First-principles data

An In atom (bonded to 5 O; to 6 O without the defect; 2.54 Å from the defect) at an O vacancy (charge +2; the missing O was bonded to 3 In and 1 Ga; nearest metals In at 2.1 Å, Ga at 2.3 Å, In at 2.5 Å, In at 3.0 Å and Ga at 3.3 Å) in InGaZnO4 in the amorphous state was studied in HSE06 on r2SCAN geometries (remark: such values missed their lab check, which had only other elements; a learned potential made the glass; includes a lasting rearrangement of the glass), where its indium-115 quadrupolar coupling C_Q equals -216 MHz.